Compound	Space group	System	Method	Remark	Result
bixbyite yttrium oxide	-	vanadium substituting for Y, Y site, CN = 6 (O), d_avg = 2.28 Å, M = 1 μB (q = +1), 2 μB (q = 0)	hybrid DFT (HSE06)	a real capture probably passes through an excited state; the host also self-traps holes; from an extrapolated curve; such barriers missed their lab check, and real ones can be far lower	classical hole capture barrier at charge 0 from the configuration coordinate diagram 0.42 eV
3C-SiC	F-43m	Al on Si's site, net spin 1 μB at charge 0 and 0 μB at charge -1	hybrid DFT (HSE06)	from an extrapolated curve; such barriers missed their lab check, and real ones can be far lower	classical hole capture barrier at charge -1 from the configuration coordinate diagram 0.00 eV; ΔEb for h⁺ capture (Marcus), initial charge state -1 0.00 eV
gallium arsenide	-	Se-vacancy pair (SeAs–VAs), net spin moment: 1 μB for charge +1, 0 μB for charge 0	DD-r2SCAN	one charge is never the lowest (negative U); one vibration describes it poorly; from an extrapolated curve; such barriers missed their lab check, and real ones can be far lower	classical hole capture barrier at charge 0 from the configuration coordinate diagram 0.01 eV; ΔEb for h⁺ capture (Marcus), initial charge state 0 0.00 eV
α-Al2O3	R-3c	Nb on Al's site, net spin 1 μB at charge +1 and 2 μB at charge 0	DD-r2SCAN	such barriers missed their lab check, and real ones can be far lower	height of the crossing point above the initial-state minimum in the configuration coordinate diagram, electron capture at q = +1 2.15 eV; electron capture barrier from Marcus theory (initial charge state +1) 2.16 eV
monoclinic hafnium oxide	P2_1/c	Mg-Ti pair (MgHf–TiHf), net spin moment: 1 μB for charge -1, 0 μB for charge -2	DFT (r2SCAN)	one charge is never the lowest (negative U); such barriers missed their lab check, and real ones can be far lower	height of the crossing point above the initial-state minimum in the configuration coordinate diagram, electron capture at q = -1 1.80 eV
ordered Hf0.5Zr0.5O2	Pc	C substituting for O (CO), O site, CN = 1 Hf + 2 Zr, ⟨d⟩ = 2.11 Å, M = 1 μB (q = +1) and 0 μB (q = 0), metastable geometry for q = +1	DD-r2SCAN	one charge is never the lowest (negative U); such barriers missed their lab check, and real ones can be far lower	height of the crossing point above the initial-state minimum in the configuration coordinate diagram, electron capture at q = +1 1.00 eV; electron capture barrier from Marcus theory (initial charge state +1) 0.71 eV
anatase titanium dioxide	I4_1/amd	Co substituting for Ti (CoTi), total magnetization (μB): 3 for q = 0, 4 for q = -1, metastable minimum for q = 0	hybrid DFT (HSE06)	the same atoms are lower as another defect; a lower electronic state was found; such barriers missed their lab check, and real ones can be far lower	height of the crossing point above the initial-state minimum in the configuration coordinate diagram, electron capture at q = 0 0.72 eV; electron capture barrier from Marcus theory (initial charge state 0) 0.72 eV
silicon	-	Al-Al pair (AlSi–AlSi), net spin moment: 0 μB for charge 0, 1 μB for charge -1	HISS	from an extrapolated curve; such barriers missed their lab check, and real ones can be far lower	height of the crossing point above the initial-state minimum in the configuration coordinate diagram, electron capture at q = 0 0.07 eV
monoclinic zirconia	P2_1/c	Se substituting for O (SeO), O site, CN = 4 (Zr), d_avg = 2.21 Å, M = 1 μB (q = +5), 0 μB (q = +4)	HISS	it has rearranged away from the named sites; one charge is never the lowest (negative U); an unsure charge correction; the host also self-traps holes; such barriers missed their lab check, and real ones can be far lower	classical hole capture barrier at charge +4 from the configuration coordinate diagram 0.03 eV; ΔEb for h⁺ capture (Marcus), initial charge state +4 0.03 eV
gallium nitride	-	F-Mn pair (FN–MnGa), net spin moment: 4 μB for charge 0, 5 μB for charge -1	DD-r2SCAN	one charge is never the lowest (negative U); may be a broken-symmetry spin state; it has rearranged away from the named sites; such barriers missed their lab check, and real ones can be far lower	height of the crossing point above the initial-state minimum in the configuration coordinate diagram, electron capture at q = 0 0.09 eV
monoclinic gallium oxide	-	Re substituting for Ga (ReGa), Ga site, CN = 6 (O), d_avg = 2.00 Å, M = 1 μB (q = +3), 2 μB (q = +2)	hybrid DFT (HSE06)	the carrier changes its orbital on the way; the host also self-traps holes; such barriers missed their lab check, and real ones can be far lower	classical hole capture barrier at charge +2 from the configuration coordinate diagram 0.00 eV; ΔEb for h⁺ capture (Marcus), initial charge state +2 0.00 eV
quartz (silica)	P3_221	B at an interstitial site (B_i), total magnetization (μB): 1 for q = 0, 0 for q = -1, metastable minimum for q = -1	DFT (r2SCAN)	one charge is never the lowest (negative U); a lower electronic state was found; one vibration describes it poorly; such barriers missed their lab check, and real ones can be far lower	height of the crossing point above the initial-state minimum in the configuration coordinate diagram, electron capture at q = 0 0.20 eV; electron capture barrier from Marcus theory (initial charge state 0) 0.07 eV; ΔEb for h⁺ capture (Marcus), initial charge state -1 0.92 eV
antiferrodistortive strontium titanate	-	Os substituting for Ti (OsTi), net spin moment: 1 μB for charge -1, 0 μB for charge -2	HISS	the carrier changes its orbital on the way; depends on the cell's size; may include a distortion of the host itself; such barriers missed their lab check, and real ones can be far lower	height of the crossing point above the initial-state minimum in the configuration coordinate diagram, electron capture at q = -1 0.05 eV; electron capture barrier from Marcus theory (initial charge state -1) 0.05 eV
IGZO	P2/m	W-vacancy pair (WIn–VZn), ordered-cation cell, In site, coordination number 6 (O), d_avg = 2.19 Å, M = 1 μB (q = +2), M = 0 μB (q = +1)	DD-r2SCAN	the carrier changes its orbital on the way; such barriers missed their lab check, and real ones can be far lower	height of the crossing point above the initial-state minimum in the configuration coordinate diagram, electron capture at q = +2 0.56 eV; electron capture barrier from Marcus theory (initial charge state +2) 0.48 eV; ΔEb for h⁺ capture (Marcus), initial charge state +1 0.02 eV
beta-silicon nitride	-	O-O pair (O_i–O_i), total magnetization (μB): 0 for q = 0, 1 for q = -1, metastable minimum for q = 0	hybrid DFT (HSE06)	from an extrapolated curve; such barriers missed their lab check, and real ones can be far lower	classical hole capture barrier at charge -1 from the configuration coordinate diagram 0.05 eV
hexagonal lanthanum oxide	-	N substituting for O (NO), total magnetization (μB): 0 for q = +7, 1 for q = +6, metastable minimum for q = +6	DD-r2SCAN	it has rearranged away from the named sites; one charge is never the lowest (negative U); an unsure charge correction; from an extrapolated curve; such barriers missed their lab check, and real ones can be far lower	height of the crossing point above the initial-state minimum in the configuration coordinate diagram, electron capture at q = +7 0.14 eV
rhombohedral perovskite lanthanum aluminate	-	Sn substituting for Al (SnAl), net spin moment: 1 μB for charge 0, 0 μB for charge -1	hybrid DFT (HSE06)	one charge is never the lowest (negative U); such barriers missed their lab check, and real ones can be far lower	classical hole capture barrier at charge -1 from the configuration coordinate diagram 2.35 eV
rutile germanium dioxide	-	Ir substituting for Ge (IrGe), net spin moment: 1 μB for charge 0, 0 μB for charge -1	DD-r2SCAN	such barriers missed their lab check, and real ones can be far lower	height of the crossing point above the initial-state minimum in the configuration coordinate diagram, electron capture at q = 0 0.24 eV; electron capture barrier from Marcus theory (initial charge state 0) 0.24 eV; classical hole capture barrier at charge -1 from the configuration coordinate diagram 2.18 eV; ΔEb for h⁺ capture (Marcus), initial charge state -1 2.08 eV
zinc oxide	-	Te substituting for O (TeO), net spin moment: 1 μB for charge +1, 0 μB for charge 0	hybrid DFT (HSE06)	from an extrapolated curve; such barriers missed their lab check, and real ones can be far lower	classical hole capture barrier at charge 0 from the configuration coordinate diagram 0.04 eV